First-principles data

Within EAM (force field), Ti3MoWAl (I4/mmm) (remark: doubtful: it relaxed to a cell whose proportions differ from the given one's by over 8%) is found to have a bulk modulus B0 of 143 GPa.
Within MACE-MPA-0 (machine-learned potential), Ta3HfC2N2 (P3m1) is found to have a bulk modulus B0 of 287 GPa.
Ba2AlNbO6 (barium aluminum niobate) (Fm-3m) was studied in PET-OMAD-S (machine-learned potential), where its bulk modulus B0 equals 164 GPa.
AlGaAu2O4 (P-6m2) was studied in PET-OMAD-S+D3(BJ) (machine-learned potential), where its bulk modulus B0 equals 185 GPa.
Within GGA-PBEsol, AgSeO3 (P2_1/m) is found to have a bulk modulus B0 of 82 GPa.
Within PET-OMat-S (machine-learned potential), CoCu2SiSe2Te2 (C2) (remark: not the ground state) is found to have a bulk modulus B0 of 57 GPa.
Within GGA-PBEsol, SrRhGa6 (P4/mmm) is found to have a bulk modulus B0 of 77 GPa.
Within GGA-PBEsol, Zn3HgSSe3 (Cm) is found to have a bulk modulus B0 of 64 GPa.
Within GGA-PBEsol, RuTiLiSb (F-43m) is found to have a bulk modulus B0 of 152 GPa.
Within SevenNet-l3i5+D3(BJ) (machine-learned potential), AlYCO (R-3m) is found to have a bulk modulus B0 of 163 GPa.
Cs2Sr2PBi (P4mm) was studied in SevenNet-l3i5 (machine-learned potential), where its bulk modulus B0 equals 17 GPa.
Pt3WMg2 (P4/mmm) was studied in GGA-PBEsol, where its bulk modulus B0 equals 177 GPa.
Ag3Ir2 (R-3m) was studied in HSE12s, where its bulk modulus B0 equals 183 GPa.
PtS2 (Fd-3m) was studied in PET-OMAD-S (machine-learned potential), where its bulk modulus B0 equals 45 GPa.
LuHBr2 (P6_3/mmc) was studied in rVV10, where its bulk modulus B0 equals 33 GPa.
Within PET-OMat-S (machine-learned potential), Zn2CdBeSe4 (Pmm2) is found to have a bulk modulus B0 of 56 GPa.
Li2SnS3 (Imm2) was studied in PET-MAD-S 1.6 (machine-learned potential), where its bulk modulus B0 equals 34 GPa.
TiSi2C3 (P3m1) was studied in GGA-PBEsol, where its bulk modulus B0 equals 199 GPa.
Within GGA-PBEsol, AgPtPd2 (P4/mmm) is found to have a bulk modulus B0 of 194 GPa.
Within r²SCAN, Mg2NiIr (Fm-3m) is found to have a bulk modulus B0 of 129 GPa.
IrLiAs2O6 (R3) was studied in HSE (remark: doubtful: it relaxed to a cell whose proportions differ from the given one's by over 8%), where its bulk modulus B0 equals 35 GPa.
Al3RhPtRu (Amm2) was studied in GGA-PBEsol, where its bulk modulus B0 equals 180 GPa.
KCsBr2 (Fm-3m) was studied in PET-OMat-S+D3(BJ) (machine-learned potential), where its bulk modulus B0 equals 16 GPa.
Within PET-OMat-S (machine-learned potential), NbTaV2C4 (P2/m) is found to have a bulk modulus B0 of 281 GPa.